Simulation summary

orthorhombic rhodium silicide [Pnma], Ti solute, rich limits set by the pure elements or spontaneous vacancies, ignoring other compounds | RPBE on r²SCAN geometries (remark: the same calculation in r2SCAN missed its lab check; this route is in doubt) | Rh-rich equilibrium activation enthalpy of diffusion via V_Rh, with its most stable site as the zero of energy 6.77 eV | activation energy for Rh-vacancy-mediated diffusion at equilibrium under Si-rich conditions, referenced to the most stable site 3.60 eV